DFT (r2SCAN) run on Au₄Si, (110)-cut slab, ~8 Å thick, outermost Au replaced by Cu finished: ionization potential = 4.88 eV
DFT (LDA) run on ordered PbS₀.₂₅Te₀.₇₅(100) slab (space group C2/m), slab thickness = 21.8 Å finished: electron affinity = 4.62 eV
SevenNet-l3i5 (machine-learned potential) run on PtPd₅GeSi₂ (space group Amm2) finished: lowest optical phonon at the zone centre (negative if imaginary) = 44.61 cm⁻¹
PET-OMat-S (machine-learned potential) run on Cs₄Mg₂Cd₂SbAs₃ (space group Fmm2) finished: volume = 34.1 Å³ per atom
MACE-MPA-0 (machine-learned potential) run on Cu₂HgGeSe₂Te₂ (space group C2), chlorine on the tellurium site, 1 out of 8 finished: substitution energy = -0.36 eV
DFT (r2SCAN) run on Cd6S5Se (space group P2/m), P substituting for Se, 1 in 4 finished: lattice constant a = 6.730 Å, lattice constant b = 3.862 Å, lattice constant c = 9.525 Å, mean distance from the doped site to its 6 nearest neighbours = 2.699 Å, change in volume per atom = -0.472 %
hybrid DFT (HSE06) run on Hf₂NiC(110) slab (space group Cmcm), slab thickness = 6.5 Å (remark: doubtful: it includes the strain energy of another functional's geometry) finished: surface energy = 2.69 J/m²
PET-OMat-S (machine-learned potential) run on Nb₃Ge₂(100) slab (space group P4/mbm), slab thickness = 10.2 Å finished: surface energy = 2.01 J/m²
hybrid DFT (HSE06) run on ReI₃ (space group P2₁/m), molybdenum on the rhenium site (7-fold site), 1 out of 6 finished: theoretical gap between filled and empty levels = 0.794 eV, net spin moment of the cell = 1 μB, largest spin moment on one atom = 0.710 μB
hybrid DFT (HSE06) run on Ag5Al (space group Pmmn), Si substituting for Al, 1 in 4 finished: density of states within about 0.4 eV of the Fermi level = 0.245 states/eV per atom
r²SCAN+D3(BJ) run on La₃NOS₂(100) slab (space group C2/m), slab thickness = 7.8 Å finished: surface energy = 1.47 J/m²
DD-r²SCANH run on RbMgCl₃ (space group P6₃/mmc), neutral rubidium vacancy (site 2 of 2), 40-site supercell (remark: doubtful: the k-mesh, or the interpolation on it, may be too coarse) finished: theoretical gap between filled and empty levels = 0.759 eV
PET-MAD-S 1.6+D3(BJ) (machine-learned potential) run on In₃SeF₇ (space group P3m1), atomically thin sheet, 1L finished: energy of formation = -2.36 eV per atom
TASK run on KPtF6, (11-20) film, about 7 Å thick finished: work function = 8.75 eV
PET-MAD-S 1.6+D3(BJ) (machine-learned potential) run on TaNb₂Se₆H₃ (space group Cm) finished: volume = 16.7 Å³ per atom
r²SCAN+D4 run on CaO₄Cl₂ (space group Ccce), atomically thin sheet, 1L finished: ionization potential = 4.98 eV
DFT-PBEsol run on In₃Al₂P₃As₂(100) slab (space group Imm2), slab thickness = 8.2 Å finished: ionization potential = 5.13 eV
r²SCAN+SOC run on Sr2Au4AgGa3 (space group C222), neutral Ag-on-Au antisite (site 1 of 3), 30-atom cell finished: density of states within about 0.4 eV of the Fermi level = 0.401 states/eV per atom
DFT (r2SCAN) run on PtPdNi₂Si₂ (space group P4mm) finished: lattice constant a = 3.542 Å, lattice constant c = 6.022 Å
MS0 run on ZrFe₆P₄ (space group P6̄m2), neutral iron-on-phosphorus antisite (9-fold site), 33-atom cell, chemical potentials of the pure elements (remark: doubtful: it includes the strain energy of another functional's geometry) finished: defect formation energy = 4.05 eV
SCAN+rVV10 run on MgCuP (space group P63mc), (10-10) surface, 10.2 Å film (remark: doubtful: it includes the strain energy of another functional's geometry) finished: surface energy = 1.20 J/m²
hybrid DFT (HSE06) run on tetragonal Nb₄N₃, chlorine on the nitrogen site (site 1 of 2), 1 out of 15 finished: substitution energy = 4.21 eV
hybrid DFT (HSE06) run on SrInClBr₂(010) slab (space group P2₁/m), slab thickness = 9.4 Å finished: mean distance to the nearest neighbour = 2.960 Å, distance between the film's outermost nuclei = 8.171 Å, shortest distance between two atoms = 2.844 Å
DFT-PBEsol run on YPd₂Ga (space group Pnma) finished: energy of formation = -0.91 eV per atom
DFT-PBEsol run on Y₃Rh₂Sn(110) slab (space group P4/mmm), slab thickness = 9.5 Å finished: work function = 3.58 eV
N12 run on TaNb4Mn5 (space group P4/mmm), (101) surface, 5.9 Å film finished: work function = 3.56 eV
HISS run on Cu₂Al₃ (space group Fmmm) finished: theoretical band gap = 0.00 eV
DFT (r2SCAN) run on Mg4Zn2CoNiF16 (space group P-1) finished: density = 4.055 g/cm³, mean distance to the nearest neighbour = 1.983 Å, lattice constant a = 6.165 Å, lattice constant b = 7.255 Å, lattice constant c = 7.257 Å, mean distance from Co to its 6 nearest neighbours = 2.033 Å
DFT (r2SCAN) run on Ba₃ScZr₂O₉ (space group P3̄m1), potassium on the barium site (site 2 of 2), 1 out of 6 finished: lattice constant a = 5.934 Å, lattice constant c = 7.273 Å, mean distance from the doped site to its 12 nearest neighbours = 2.994 Å, change in volume per atom = -0.193 %
HSEsol run on SnCoGe (space group F-43m), (110) surface, 14.5 Å film (remark: doubtful) finished: density of states within about 0.2 eV of the Fermi level = 0.404 states/eV per atom
hybrid DFT (HSE06) run on Rb₂SbSnH (space group P2₁/m) finished: mean distance from Sb to its 2 nearest neighbours = 2.904 Å
DFT (r2SCAN) run on La₅PtZn₄(110) slab (space group P4/mmm), slab thickness = 5.2 Å finished: mean distance to the nearest neighbour = 2.973 Å, distance between the film's outermost nuclei = 3.184 Å, shortest distance between two atoms = 2.846 Å